Calculated properties

Calculations on aluminum at a Σ3 (110) twist grain boundary in body-centered cubic molybdenum (substituting for Mo, 1.19 solute atoms per nm²) with r²SCAN (remark: the solute's site lies off the boundary plane) yield a shortest Al-Mo distance of 2.70 Å, a Bader charge of the Al solute of 1.03 e and an expansion normal to the boundary, relative to the clean one of -0.01 Å.